Calculated properties

* CuAg$_2$InTiSe$_4$ (P-42m): r2SCAN (remark: doubtful: the cell and its end members may not have kept one structure) ΔE$_{mix}$ vs. P-43m Ag$_3$InTiSe$_4$ and P-43m Cu$_3$InTiSe$_4$ -22.33 meV per atom
* MgRuCoSi (F-43m), neutral antisite Ru on the Co sublattice, simulation box of 32 atoms: PBEsol density of electronic states g(E) within roughly 0.4 eV on either side of the Fermi level 0.692 states/eV per atom
* Mg$_{14}$SiSb (P-6m2), neutral interstitial N atom, simulation box of 32 atoms: r2SCAN density of electronic states g(E) within roughly 0.4 eV on either side of the Fermi level 0.337 states/eV per atom
* RuPt (P4/mmm), neutral O interstitial, 32-atom cell, Pt-rich: SevenNet-0 (machine-learned potential) formation energy 0.78 eV
* SrTiO$_3$(100) (P2$_1$/m), 5.4-Å-thick slab: r2SCAN average nearest-neighbour interatomic distance 1.934 Å, film thickness (nucleus to nucleus) 3.829 Å, shortest interatomic distance 1.719 Å
* Zr2TiSn2Se10 (C2/m), neutral Se vacancy (next to 1 Ti and 2 Zr), 30-atom cell: HSE06+D3(BJ) calculated largest gap near E$_F$ 0.871 eV, calculated energy separation between the highest filled and lowest empty states 0.000 eV
* MoCo$_2$Cu (I4/mmm): r2SCAN+rVV10 average volume per atom 11.5 Å³ per atom
* Zr$_2$Ti$_3$RuN$_6$(010) (C2/m), 9.2-Å-thick slab: r2SCAN+D3(BJ) work function 2.99 eV
* Ru$_4$FeIr$_4$(101) (I4/mmm), 6.8-Å-thick slab: PET-OMat-S (machine-learned potential) specific surface energy 2.98 J/m²
* CaGa$_4$O$_7$ (C2/c), In at the Ga position (site 2 of 2), 1/8 substitution: r2SCAN+D3(BJ) (remark: doubtful: it includes the strain energy of another functional's geometry) substitution energy E$_{sub}$ 1.42 eV
* Ru$_2$PtNi(11-20) (R3m), 4.0-Å-thick slab: r2SCAN specific surface energy 2.57 J/m²
* Ba$_2$MgS$_2$I$_2$ (I4/mmm): r2SCAN effective mass of electrons 0.50 m_e